Simulation summary

atomic boron adsorbed on the Al–Ni-terminated (110) surface of NiAl, 1.4 B atoms per nm², energetically preferred site by BEEF-vdW on rescaled rev-vdW-DF2 geometries (remark: the same calculation in rev-vdW-DF2 missed its lab check on pure metals) -> B chemisorption energy (gas ref. BH3 − 3/2 H2, exothermic negative) -0.07 eV
Si(100)-(2×1), with one H on each dimer atom, reaction Si-H* + MoO2Cl2 → Si-Cl* + MoHO2Cl at a full inhibitor layer of butylphosphonic acid (bound by BuPO3H2 + H* → PC4H10O3* + H2; 5.1 per nm²), less one molecule per cell,, 1.18 nm² cell, gas at 10 Pa by transition-state theory on optB88-vdW//r2SCAN+rVV10 (remark: not checked against measurements; from a constrained structure, not a true saddle; with estimated vibrations) -> base-10 logarithm of the per-site net rate in s⁻¹ at 250 °C, assuming no competing reactions -7.4, base-10 logarithm of the per-site net rate in s⁻¹ at 400 °C, assuming no competing reactions -5.8, base-10 logarithm of the per-site net rate in s⁻¹ at 550 °C, assuming no competing reactions -4.8
reaction Cu(cyclo[CCHCHCHCH])* → Cu* + cyclo[CCHCHCHCH]* on Al-terminated θ-CuAl2(001) by harmonic transition-state theory on optB88-vdW//rev-vdW-DF2 (remark: the same calculation in rev-vdW-DF2 missed its lab check on barriers; the surface itself rearranges; the saddle has no imaginary mode on a rigid slab) -> log10 k_b (s⁻¹ per site, unit coverages) at 300 °C 10.6
hydroxylated α-cristobalite SiO2(101) with 4.9 single silanols per nm², reaction O-AlMe(OiPr)* + H → O-AlMe* + iPrOH (ligand's removal by a hydrogen atom; following O-H* + AlMe2(OiPr) → O-AlMe(OiPr)* + CH4; the grafted Al is bonded to one O and one OH of the surface), 1.63 nm² surface cell by transition-state theory on rev-vdW-DF2//r2SCAN+rVV10 (remark: not checked against measurements; the products lie above the transition state) -> log10 of the number of barrier crossings per second per free site from the gas at 1 Torr, 100 °C -5.3, log10 of the number of barrier crossings per second per free site from the gas at 1 Torr, 200 °C -3.0, log10 of the number of barrier crossings per second per free site from the gas at 1 Torr, 300 °C -1.6, log10 of the number of barrier crossings per second per free site from the gas at 1 Torr, 400 °C -0.6
monoclinic hafnia in P21/c, no. 14, Mg substituting for Hf (Mg(Hf)), total magnetic moment 0 μB for q = 0 and 1 μB for q = -1 by HISS + one-dimensional multiphonon theory with HSE06 coupling (remark: one charge is never the lowest (negative U); the carrier changes its orbital on the way; one vibration describes it poorly; the host also self-traps holes; other routes probably dominate; such values missed their lab check badly, and real capture can be far faster) -> direct MPE hole capture cross section at 300 K (initial charge -1) 2.2e-23 cm²
Cu at the (11-23)[1-100] symmetric tilt boundary in hexagonal close-packed Ru, on Ru sites, solute coverage 3.63 atoms/nm² by r2SCAN + Landauer transport (remark: this method missed its lab check on pure metals' clean boundaries; may not be converged) -> solute contribution to the specific grain boundary resistance -0.018 fΩ m², ASR (area-specific resistance) 0.631 fΩ m², mean probability of electron backscattering at the interface 52.4 %, Landauer conductance divided by cross-sectional area 0.8293 ×10¹⁵ S/m²
gas-phase GaCl2I fragmenting into GaCl2 and atomic iodine by CCSD(T)//ωB97X-D3(BJ) (remark: not checked against measurements) -> bond dissociation energy (BDE) at 0 K 2.91 eV
hafnon (hafnium silicate), F substituting for O (F(O)) by r2SCAN with HSE06 band edges (remark: the host's gap may be too narrow; the carriers probably lie mostly on the host's atoms; this method missed its lab check) -> transition level ε(+1/-1) measured from the VBM 5.41 eV, transition level ε(+1/-1) measured down from the CBM 1.84 eV
nickel antimony sulfide in P213, no. 198, after r2SCAN structural relaxation by r2SCAN + Boltzmann transport with a constant mean free path (remark: not checked against measurements) -> transverse Lorentz-force magnetoresistance Δρ/ρ (mean over three axes, B × MFP = 100 T nm) 1.2 %, transverse Lorentz-force magnetoresistance Δρ/ρ (mean over three axes, B × MFP = 1000 T nm) 56 %, longitudinal orbital MR ratio [ρ(B) − ρ(0)]/ρ(0) at Bℓ = 100 T nm, three-axis mean 0.55 %, longitudinal orbital MR ratio [ρ(B) − ρ(0)]/ρ(0) at Bℓ = 1000 T nm, three-axis mean 15 %
the Σ3 (44-5)/(-2-27)[1-10] asymmetric tilt grain boundary in bcc Mo by r²SCAN (remark: not checked against measurements) -> work of separation 5.64 J/m^2
gas-phase reaction Ti(nBu)Cl3 → TiCl3 + nBu by ωB97M(2)//PBE0-D3(BJ) -> bond-breaking enthalpy at 298 K 217.9 kJ/mol
substitutional Mo impurity at a lattice site 4.6 Å beneath the (111) surface of Pt by rev-vdW-DF2 -> perpendicular height of molybdenum measured from the outermost atoms of the clean surface -4.56 Å, distance of Mo from the ideal lattice position 0.02 Å, shortest d(Mo–Pt) 2.72 Å, Bader effective charge of Mo 1.23 e, maximal displacement magnitude among host atoms 0.06 Å
gas-phase dissociative ionization e⁻ + GaMe2(SH) → GaMe2 + SH⁺ + 2 e⁻ by CCSD(T)//ωB97X-D3(BJ) (remark: not checked against measurements) -> 0 K thermochemical threshold energy 14.20 eV
otherwise H-covered 4H-SiC(000-1) with bilayer steps, reaction C3H8(g) → CH(CH3)2* + H* (dissociative adsorption; CH(CH3)2 goes to the Si atom and H to the C atom) at an atom of a step's edge and a top atom bonded to it (bare Si and bare C), 2.62 nm² cell by ωB97M-V//r2SCAN+rVV10 (remark: not checked against measurements) -> E_ads of the unreacted molecule (negative = bound) -0.45 eV, reaction energy relative to the separated reactants -2.43 eV
IGZO in P2/m, no. 10, H interstitial complexed with a vacant In site (H(i)–Vac(In)), Ga and Zn ordered in rows, charge -2, Cs symmetry, local vibrational mode: the 2nd highest of 3, a bend or wag of H across its bond to O by HSE06 at r2SCAN's lattice -> harmonic frequency 836 1/cm
bare (001) surface of C54-TiSi2, surface Si atom (bonded to 2 Si and 3 Ti, and to F of the adsorbate; level with the adsorbate-free surface's top heavy atom; one of 2 alike) beside reacted octafluorocyclobutane (split into F (on Ti), C4F5 (on Ti) and 2 × F (on Si and Ti)), adsorption density 0.64 nm⁻² by RPBE ΔSCF on r2SCAN+rVV10 geometries (remark: its lab check passed, but had no case like this; the thin slab distorts; the surface is metastable, as it has a lower form; other products may be lower) -> Si 2p3/2 BE (vs. E_F, one-point calibration to experiment) 100.05 eV, E_B(Si 2p3/2) − E_B(substrate Si 2p3/2) 0.97 eV